Compound & Symmetry & System & Functional & Remark & Substitutional energy [eV] \\
\hline
6R-TaSe2 & R3m & Cd substituting for Ta (site 1 of 2), 1 in 8 & r2SCAN+SOC & doubtful: it includes the strain energy of another functional's geometry & 2.29 \\
Hg2Zn2SeTe3 & Pm & P substituting for Se (site 1 of 2), 1 in 4 & HSE06 & doubtful: it includes the strain energy of another functional's geometry & 1.54 \\
Ac2PH2Br & P-3m1 & Se substituting for Br, 1 in 4 & r2SCAN & - & 1.43 \\
Au2Ag7 & P-62m & Pt substituting for Ag (11-fold site), 1 in 21 & HSE06 & - & -0.14 \\
Ca2IrPt3Si4 & C222 & Ti substituting for Ca, 1 in 6 & PBEsol & - & 1.48 \\
Hf3Ti2Se8Te2 & - & S substituting for Se (site 1 of 8) in a sheet, 1 in 16 & HSE06 & doubtful: it includes the strain energy of another functional's geometry & -0.24 \\
AuAgF$_{5}$ & C2/c & Cd incorporated on the Ag sublattice (Cd$_{\mathrm{Ag}}$), 1 in 4 & SevenNet-0+D3(BJ) (machine-learned potential) & - & -3.21 \\
MgLa$_{2}$InN & P4/mmm & Pb incorporated on the Mg sublattice (Pb$_{\mathrm{Mg}}$), 1 in 6 & SevenNet-l3i5 (machine-learned potential) & - & 0.15 \\
ZrTi2TaN4 & P2/m & Pb substituting for Zr, 1 in 4 & LDA & doubtful: it includes the strain energy of another functional's geometry & 8.56 \\
CuAu-ordered CuInS$_{2}$ & - & Re incorporated on the In sublattice (Re$_{\mathrm{In}}$), 1 in 8 & MACE-MPA-0 (machine-learned potential) & - & 2.63 \\
AgZn$_{2}$MnS$_{4}$ & I$\bar{4}$2m & Al incorporated on the Zn sublattice (Al$_{\mathrm{Zn}}$), 1 in 8 & PBEsol & - & -1.22 \\
La$_{5}$Ge$_{2}$Te & Fmmm & Al incorporated on the Ge sublattice (Al$_{\mathrm{Ge}}$) (site 2 of 2), 1 in 8 & r2SCAN & - & 1.34 \\
Ba$_{3}$ScZr$_{2}$O$_{9}$ & P$\bar{3}$m1 & Sr incorporated on the Ba sublattice (Sr$_{\mathrm{Ba}}$) (site 2 of 2), 1 in 6 & PBEsol & - & 0.22 \\
Sr$_{2}$SnO$_{4}$ & P4$_{2}$/ncm & Ge incorporated on the Sn sublattice (Ge$_{\mathrm{Sn}}$), 1 in 4 & LDA & doubtful: it includes the strain energy of another functional's geometry & -0.13 \\
PdCu6Zn & P-6m2 & Cd substituting for Pd, 1 in 6 & PBEsol & - & 0.66 \\
Cu$_{5}$Sb & C2/m & Pb incorporated on the Sb sublattice (Pb$_{\mathrm{Sb}}$), 1 in 6 & PET-OMAD-S (machine-learned potential) & - & 0.66 \\